{"formula": "monoclinic HfO2", "sg": "P21/c", "case": "La on Hf's site next to Zr on Hf's site, charge 0, spin 1/2, about C1 symmetry, nucleus: Hf with 7 O at 2.02 to 2.29 Å, 3.89 Å from the atom with the most spin", "xc": "HSE", "remark": "the isotropic part lacks core polarization", "A_iso(¹⁷⁷Hf) [MHz]": 3.87, "dipolar ¹⁷⁷Hf hyperfine coupling constant T (A∥ = a_iso + 2T) [MHz]": 3.20}
{"formula": "HfZrO4 (HZO)", "sg": "Pc", "case": "La(Zr)-Y(Zr), polar orthorhombic phase, Hf and Zr in alternate (001) planes, charge -1, spin 1/2, about C1 symmetry, nucleus: Hf with 7 O at 2.03 to 2.29 Å, 4.04 Å from the atom with the most spin", "xc": "DD-PBE0 on HSE06 geometries", "remark": "this charge is never the stable one; the isotropic part lacks core polarization", "A_iso(¹⁷⁷Hf) [MHz]": 18.3, "dipolar ¹⁷⁷Hf hyperfine coupling constant T (A∥ = a_iso + 2T) [MHz]": 4.83}